{"formula": "tetragonal Mo3Cr4", "sg": "I4/mmm", "xc": "PET-OMat-S (machine-learned potential)", "wavenumber of the lowest-lying optical phonon at the Brillouin zone centre (negative if imaginary) [cm^-1]": 84.29}
{"formula": "super-Cmcm InSb", "case": "Ir_In (site 1 of 2), 1 of 12 replaced", "xc": "DFT-HSE06", "remark": "doubtful: it includes the strain energy of another functional's geometry", "substitutional energy [eV]": 0.8}
{"formula": "rhombohedral Rb5AgSb2", "sg": "R-3m", "case": "Va_Ag×, supercell of 32 atoms", "xc": "DFT (LDA)", "net μ_spin per cell [Bohr magnetons]": 0.961, "largest on-site spin moment [Bohr magnetons]": 0.119}
{"formula": "monoclinic MgGaAs", "sg": "C2", "case": "(001)-oriented surface, film thickness 7.5 Å", "xc": "DFT-r2SCAN", "electron work function [eV]": 3.2}
{"formula": "Cd6ZnS2Se5", "sg": "R3m", "case": "neutral Cd vacancy (site 1 of 6), 42-atom cell", "xc": "DFT (LDA)", "remark": "doubtful", "net μ_spin per cell [Bohr magnetons]": 0.439, "largest on-site spin moment [Bohr magnetons]": 0.085}
{"formula": "trigonal Ga2Al6N7P", "sg": "P3m1", "case": "Zn_Ga (next to 1 N), 12.5% Zn substitution", "xc": "DFT-r2SCAN", "mean density of states in a window of roughly ±0.4 eV centred on EF [states/eV per atom]": 0.044}
{"formula": "tetragonal Ba2VO4", "sg": "I4/mmm", "case": "(001)-oriented surface, film thickness 13.3 Å", "xc": "PBEsol+DMFT", "max. long-lived d moment (PM state) [Bohr magnetons]": 0.978, "largest unscreened (instantaneous) d-shell local moment [Bohr magnetons]": 1.556}
{"formula": "monoclinic W2VSnS8", "sg": "Cm", "case": "Cr_W (site 1 of 2), 1 of 4 replaced", "xc": "r2SCAN+rVV10", "remark": "doubtful: it includes the strain energy of another functional's geometry", "substitutional energy [eV]": 0.7}
{"formula": "monoclinic PtCu3", "sg": "C2/m", "case": "Va_Cu× (site 2 of 3), Cu-rich case, periodic cell with 32 atoms", "xc": "DFT-r2SCAN", "formation energy E_f [eV]": 1.3}
{"formula": "monoclinic MgBi2O4", "sg": "C2/m", "case": "Se_O (next to 1 Bi and 2 Mg), 1 of 16 replaced", "xc": "mTASK", "theoretical largest Eg near the Fermi energy [eV]": 3.210, "theoretical HOMO-LUMO energy gap ΔEHL [eV]": 3.210}
{"formula": "cubic Ba2YHfO6", "sg": "Fm-3m", "xc": "DFT-HSE06", "remark": "doubtful: a missing or small moment may come from starting with too little spin, or none", "mean density of states in a window of roughly ±0.4 eV centred on EF [states/eV per atom]": 0.615}
{"formula": "ZrTiCSe", "sg": "P-6m2", "case": "neutral Se vacancy (next to 6 Zr), 32-atom cell", "xc": "HSE12s", "mean density of states in a window of roughly ±0.4 eV centred on EF [states/eV per atom]": 0.275}